DFT results

compound, case, functional, diagonal element of the isotropic on-site force-constant matrix of Bi [eV/Å²]
AsGa, "Bi dopant on an As site, electrically neutral", DFT-r2SCAN, 11.2